tetragonal Zr<sub>2</sub>FeZn (space group P4/mmm) / DFT-r2SCAN / absorptive part of the interband relative permittivity at 0.5 eV 50 / absorptive part of the interband relative permittivity at 0.75 eV 43 / absorptive part of the interband relative permittivity at 1 eV 33 / absorptive part of the interband relative permittivity at 1.25 eV 25 / absorptive part of the interband relative permittivity at 1.5 eV 19 / absorptive part of the interband relative permittivity at 2 eV 18
orthorhombic K<sub>3</sub>ClF<sub>2</sub> (space group Immm) / DFT-HSE06 / calculated band-gap energy 6.7 eV
ULa3Cs4Se8 (space group R-3m, rhombohedral) / r²SCAN+rVV10 / energy above the hull (EAH) 1 meV atom⁻¹ / cohesive energy per atom 4.69 eV atom⁻¹ / volumetric mass density 5.33 g/cc / E<sub>form</sub> (SOC) -1.968 eV atom⁻¹
orthorhombic Y<sub>3</sub>ScO<sub>4</sub>Br<sub>4</sub> (space group Amm2) / r²SCAN+rVV10 / CBM effective mass 3.30 m_e
monoclinic Cs<sub>2</sub>W<sub>2</sub>O<sub>7</sub> (space group P2<sub>1</sub>/c) / DFT-r2SCAN / mean Bader atomic volume of cesium 32.7 Å3 / mean Bader atomic volume of tungsten 9.2 Å3 / mean Bader atomic volume of oxygen 14.8 Å3
orthorhombic GdBi<sub>3</sub>O<sub>4</sub>Cl<sub>4</sub> (space group Pmm2) / r²SCAN+rVV10 / average volume per atom 18 Å3/atom
rhombohedral BaSr<sub>2</sub>Zn<sub>9</sub> (space group R-3m) / DFT-r2SCAN / color coordinate L* 86 / CIE a* 6 / b* (CIELAB color) 6 / colour coordinate C* (CIELAB) 9
monoclinic La<sub>2</sub>CuFeO<sub>6</sub> (space group P2<sub>1</sub>/c) / r²SCAN+U / energy above the hull (EAH) 0.0 meV atom⁻¹ / volumetric mass density 6.92 g/cc
rhombohedral AgReBr<sub>6</sub> (space group R-3) / r²SCAN+rVV10 / plasma energy 1.18 eV / Fermi velocity v<sub>F</sub> (rms) 1.91 ×10⁵ m/s / bulk resistivity × electron mean free path 70.6 ×10⁻¹⁶ Ω m² / smallest principal plasma frequency 1.13 eV / maximum plasma frequency 1.28 eV / best-axis ρλ 60.8 ×10⁻¹⁶ Ω m²
monoclinic C<sub>10</sub>H<sub>10</sub>Cl<sub>4</sub>OTi<sub>2</sub> (space group P2<sub>1</sub>/c) / r²SCAN+rVV10 / d<sub>NN</sub>(H–C) 1.08 Å / d<sub>NN</sub>(Ti–O) 1.80 Å / d<sub>NN</sub>(Ti–Cl) 2.25 Å
Cu5Sn (space group Cmmm) / DFT-r2SCAN / electric field gradient (EFG) V<sub>zz</sub> at tin nuclei 2.21 ×10²¹ V/m² / electric field gradient asymmetry η at the tin nucleus 0.65
orthorhombic Ba<sub>3</sub>GaS<sub>4</sub>Br (space group Pnma) / r²SCAN+rVV10 / Pugh's ratio B/G 2.00 / compressional wave velocity 4.06 km/s / speed of sound (transverse waves) 2.22 km/s / average speed of sound 2.48 km/s / T<sub>Debye</sub> 243 K / minimum lattice thermal conductivity κ<sub>min</sub> 0.51 W m-1 K-1
orthorhombic HfNb<sub>3</sub>C<sub>4</sub> (space group Cmmm) / DFT-r2SCAN / bulk modulus B<sub>0</sub> 296 GPa
Y5Co3 (space group I4/mcm) / DFT-r2SCAN / shortest Co–Co bond length 2.17 Å / d<sub>NN</sub>(Y–Co) 2.90 Å
tetragonal Ba<sub>3</sub>Fe<sub>2</sub>O<sub>7</sub> (space group I4/mmm) / DFT-r2SCAN / mean atomic spin moment of iron including its induced spin density 3.98 μB
YbCoGaO4 (space group R3m) / r²SCAN+U shifted to the HSE06 gap / n(0) 1.92 / electronic part of the relative permittivity (ε<sub>el</sub>) 3.70 / n(589 nm) 1.98 / static electronic birefringence 0.024 / double refraction for 589 nm light 0.049 / constringence 18